Computed values

1. Y5Ni2Ge in I4/mcm, no. 140: DFT-r2SCAN L* (CIELAB colour) 77, CIELAB a* 1, CIELAB b* 6, C*_ab 6